DFT results

We ran r2SCAN on ScCu₂LaO₂Se₂ [P4mm, No. 99] and found that its largest component of the Pockels tensor is 10.3 pm/V, its maximum electro-optic figure of merit n³r is 229 pm/V and its largest n³r divided by the dielectric constant along the field is 5.70 pm/V.

We ran r2SCAN and r2SCAN+rVV10 on Cd₃Mg₂Se₅ [I4̄m2, No. 119] and found that its largest component of the Pockels tensor is 3.02 pm/V, its maximum electro-optic figure of merit n³r is 37.9 pm/V and its largest n³r divided by the dielectric constant along the field is 4.54 pm/V.

We ran r2SCAN and r2SCAN+rVV10 on InAgSiSe₄ [I4̄, No. 82] and found that its largest component of the Pockels tensor is 5.05 pm/V, its maximum electro-optic figure of merit n³r is 95.5 pm/V and its largest n³r divided by the dielectric constant along the field is 9.68 pm/V.

We ran r2SCAN on Al₄Sc₂Sr₆O₁₅ [C2, No. 5] and found that its largest component of the Pockels tensor is 1.91 pm/V, its maximum electro-optic figure of merit n³r is 11.8 pm/V and its largest n³r divided by the dielectric constant along the field is 0.65 pm/V.

When WAg₂S₄ [P4̄2m, No. 111] is calculated with r2SCAN and r2SCAN+rVV10, the largest component of the Pockels tensor is 0.70 pm/V, the maximum electro-optic figure of merit n³r is 7.45 pm/V and the largest n³r divided by the dielectric constant along the field is 1.34 pm/V.

When NbOI₃ [C2, No. 5] is calculated with r2SCAN and r2SCAN+rVV10, the largest component of the Pockels tensor is 24.1 pm/V, the maximum electro-optic figure of merit n³r is 363 pm/V and the largest n³r divided by the dielectric constant along the field is 33.1 pm/V.

We ran r2SCAN on NH4LiBeF4 [Pna21] and found that its largest component of the Pockels tensor is 1.58 pm/V, its maximum electro-optic figure of merit n³r is 4.01 pm/V and its largest n³r divided by the dielectric constant along the field is 0.74 pm/V.

We ran r2SCAN and r2SCAN+rVV10 on MgGeF4 [C2] and found that its largest component of the Pockels tensor is 2.18 pm/V, its maximum electro-optic figure of merit n³r is 8.26 pm/V and its largest n³r divided by the dielectric constant along the field is 1.44 pm/V.